First-principles data

optB88-vdW run on Sc6GeAs2Te3 [P-1], neutral Sc vacancy (next to 3 As and 3 Te), 36-atom cell finished: density of electronic states g(E) within roughly 0.4 eV on either side of the Fermi level = 0.319 states/eV per atom
HSE run on Ti₅Mo₃C₂N₂ [C2], neutral vacant N site, 36-atom simulation cell finished: density of electronic states g(E) within roughly 0.4 eV on either side of the Fermi level = 0.448 states/eV per atom
HISS run on CaRu₆P₄ [P-6m2], Se dopant on a P site (9-fold site), 1 of 12 replaced finished: density of electronic states g(E) within roughly 0.4 eV on either side of the Fermi level = 0.307 states/eV per atom
LDA run on VB₃ [C2/m], C dopant on a B site (4-fold site), 1 of 18 replaced finished: density of electronic states g(E) within roughly 0.4 eV on either side of the Fermi level = 0.165 states/eV per atom
GGA-PBEsol run on Fe₄Al₃B₂ [P4/mmm], Co dopant on a Fe site (14-fold site), 1 of 16 replaced finished: density of electronic states g(E) within roughly 0.4 eV on either side of the Fermi level = 0.515 states/eV per atom
HSE run on Fe₂PtNi [I4/mmm], neutral vacant Ni site, 32-atom simulation cell finished: density of electronic states g(E) within roughly 0.4 eV on either side of the Fermi level = 0.386 states/eV per atom, spin polarisation of the electronic states near the Fermi level = -51.49 %, total magnetic moment per cell = 59.29 μ_B, largest single-site spin moment (m_max) = 3.389 μ_B
r2SCAN+SOC run on LaYAuSi₃ [Fmmm] finished: density of electronic states g(E) within roughly 0.4 eV on either side of the Fermi level = 0.327 states/eV per atom
r2SCAN+SOC run on Ta₇Mo [P4/mmm], Hf dopant on a Mo site, 1 of 4 replaced finished: density of electronic states g(E) within roughly 0.4 eV on either side of the Fermi level = 1.195 states/eV per atom
GGA-PBEsol run on MgTaNi₂ [P4/mmm], Ti dopant on a Ta site, 1 of 8 replaced finished: density of electronic states g(E) within roughly 0.4 eV on either side of the Fermi level = 0.700 states/eV per atom
HSE run on La2Au2Ga [P4/mbm], Sr substituting for La, 1 in 12 finished: density of electronic states g(E) within roughly 0.4 eV on either side of the Fermi level = 0.583 states/eV per atom
GGA-PBEsol run on BaAuZnIn [R3m] finished: density of electronic states g(E) within roughly 0.4 eV on either side of the Fermi level = 0.645 states/eV per atom
r²SCAN run on Ba₂SrIn [P1] finished: density of electronic states g(E) within roughly 0.4 eV on either side of the Fermi level = 1.149 states/eV per atom